Calculated properties

## amorphous GaZnO_x (Ga/Zn = 5/1), Ga atom (bonded to 5 O; 3.70 Å from the defect) at interstitial H (charge -1; as H on metal; nearest metals Ga at 1.5 Å, Zn at 2.0 Å, Ga at 3.0 Å, Ga at 3.3 Å and Ga at 3.3 Å)
HSE06 on r2SCAN geometries results
remark: such values missed their lab check; a learned potential made the glass; usually not the lowest form at this charge; includes a lasting rearrangement of the glass; the sign means little, as η is near 1
quadrupole interaction constant C_Q of the ⁷¹Ga nucleus: -8.8 MHz

## single Al adatom on monolayer h-BN under 1.5% of biaxial tension
PBEsol results
remark: the same calculation in r2SCAN+rVV10 missed its lab check on metal adatoms
energy change on adsorbing an isolated atom on the surface (negative if bound): -0.408 eV

## α-quartz germanium oxide, Si substituting for Ge, charge 0, C2 symmetry, local vibrational mode: the highest of 10
PBEsol at r2SCAN's lattice results
remark: its lab check passed, but had no case like this; may lie within the host's longitudinal optical band
harmonic wavenumber: 999 cm-1

## Si–As bond breaking in the As-doped Si model cluster SiH2(OH)–AsH2 by NH2O⁻ in water, 1 M etchant, 3 more waters treated explicitly, associative channel
ωB97M-V/C-PCM//B3LYP-D4 results
remark: this method missed its lab check
Gibbs free energy barrier at 25 °C (largest rise from the reactants or any preceding minimum): 39.1 kJ/mol
log10 of the Eyring rate constant per bond (s⁻¹) at 25 °C and 1 M etchant: 5.9

## RuAl(110) with 1.0 Cl per square nanometre adsorbed on its terrace, etch step *RuCl2 + *Cl → RuCl3(g) (the Ru is an adatom, and takes Cl from the terrace), A = 1.00 nm² per surface cell
r2SCAN+rVV10 results
remark: not checked against measurements; r2SCAN+rVV10's magnetism here may be an artefact
reaction energy to the adsorbed product in its lowest form found: 0.43 eV

## the gas-phase abstraction Cu(iPr-amd) + NH2 → Cu(CH3CH(CH3)NC(CH2)NCH(CH3)CH3) + NH3, iPr-amd: N,N'-diisopropylacetamidinate
ωB97X-D3(BJ) results
change in entropy from reactants to products at 298 K and 1 bar: -1.8 J/(mol K)
reaction zero-point energy change ΔE_ZPE: 3.7 kJ/mol

## the transition state for diffusion of H into the Si-terminated Mo3Si(110) surface, the most weakly bound atom of an adsorbed layer of 10.3 H atoms/nm² (7 per cell), with the others left on the surface, between its most stable site on the surface and that up to 2.15 Å deep
rev-vdW-DF2 results
maximum host-atom displacement induced by all H atoms in the cell: 0.30 Å
host deformation energy E_def (per cell, all H atoms combined): 0.92 eV

## hafnon (hafnium orthosilicate), vanadium substituting for Hf, overall spin moment 0 μB when the defect charge is +1, 1 μB when it is 0
DD-r2SCAN results
remark: such values missed their lab check
emission bandwidth at 0 K for electron capture by a center of charge +1: 0.56 eV

## bare anatase TiO2(101), band of the Mo-O stretch of O bonded to Mo and two Ti (mixed with the symmetric Mo-O stretch of O bonded to Mo and Ti; one mode per cell) at the reacting site after the step MoO2Cl* → MoO2* + Cl* (earlier: MoO2Cl2 dissociates at its bond to Cl), A_cell = 1.2 nm²
rev-vdW-DF2 results
remark: the product may have lower forms
average bond length for the stretching mode: 1.874 Å

## amorphous GaZnO_x (Ga/Zn = 2/1), O atom (bonded to 2 Ga and 1 Zn; 3.20 Å from the defect) at interstitial H (charge +1; as a hydroxyl; nearest metals Ga at 2.3 Å, Ga at 2.4 Å, Ga at 2.6 Å, Zn at 2.6 Å and Zn at 3.0 Å)
r2SCAN results
remark: such values missed their lab check; a learned potential made the glass
NQCC C_Q for ¹⁷O: 5.16 MHz
electric field gradient asymmetry parameter: 0.54

## an interstitial N2 molecule in amorphous In-Ga-Zn oxide (In:Ga:Zn = 3:1:2), at a site beside a void where it rests at charge 0 as an N2 molecule, with N bonded to no metal, and N bonded to no metal, Fermi level at the conduction band minimum, against N2 gas
r2SCAN results
remark: a learned potential made the glass; not checked against measurements; without dispersion; one site in one model
formation energy at charge 0: -0.13 eV

## indium gallium zinc oxide [P2/m, no. 10], Co substituting for Ga, Ga and Zn ordered in rows, charge -1, spin 3/2, about Cs symmetry, nucleus: O with 1 Ga at 1.85 Å, 2 Zn at 1.96 Å and 1 Co at 2.26 Å, 2.26 Å from the atom with the most spin
r2SCAN on HSE06 geometries results
remark: in a test radical the isotropic part was over 25% off the all-electron value
isotropic ¹⁷O hyperfine constant A_iso: -9.48 MHz
uniaxial hyperfine constant b of the oxygen-17 nucleus (A∥ = a + 2b): -2.84 MHz

## B3 aluminium arsenide, S hopping between interstitial positions, path: the lowest for long-range travel, charge 0
HSE06 results
remark: not checked against measurements
lowest principal value of the migration dipole tensor, P_saddle − ⟨P_ground⟩ with the ground state averaged over its orientations (positive when it dilates the lattice): -4.7 eV
intermediate principal value of the saddle-point elastic dipole tensor relative to the orientation-averaged ground state (positive = expansive): 3.9 eV
largest principal value of the saddle-point elastic dipole tensor relative to the orientationally averaged ground-state dipole tensor (positive for lattice expansion): 4.7 eV

## Ti2AlC (titanium aluminum carbide) [P63/mmc, no. 194], N interstitial, ground-state configuration, N adjacent to 3 Al and 2 Ti
r2SCAN results
lowest of the three local vibrational mode energies of N (host atoms fixed): 54 meV
second-lowest of the three local vibrational mode energies of N (host atoms fixed): 69 meV
highest of the three localised-mode energies of nitrogen (frozen host): 69 meV

## the aqueous cleavage of the Sn-N bond of Sn(OH)3-NHSn(OH)3 (a cluster model of the oxidised surface of a nitride of Sn) by OH⁻, 3 further explicit waters, etchant at 1 mol/L, hydrolysis
ωB97M-V/SMD//B3LYP-D4 results
remark: this method missed its lab check; the metal has fewer neighbors than in many solids, so may react far more easily than its film; the metal may hold too few waters; ωB97M-V's barriers on metals are below measured ones; forms with a further bridge, which can be much lower, were left out
Gibbs free energy barrier at 25 °C (largest rise from the reactants or any preceding minimum): 63.1 kJ/mol
log10 of the Eyring rate constant per bond (s⁻¹) at 25 °C and 1 M etchant: 1.7

## hydroxylated α-cristobalite SiO2(101) (single silanols, 4.9 OH/nm²), reaction O-SiHCl2* + H2 → O-SiH2Cl* + HCl (co-reactant's ligand exchange; following O-H* + SiHCl3 → O-SiHCl2* + HCl; the grafted Si is bonded to one O of the surface), lateral cell size 1.63 nm²
HSE06-D3(BJ)//r2SCAN+rVV10 with a CCSD(T) cluster correction results
remark: r2SCAN+rVV10 missed its lab check on barriers
activation energy from the adsorbed state: 2.31 eV
ΔE_TS (vs. separated reactants): 2.24 eV
E(TS) − E(adsorbed products): 1.44 eV